scandium monogermanide (ScGe) (Cmcm, orthorhombic) by LDA => volume 18 Å³/atom
Sc$_{3}$WZn$_{2}$ (P4/mmm, tetragonal) by HSE12s (remark: doubtful: it relaxed to a cell whose proportions differ from the given one's by over 8%) => volume 19 Å³/atom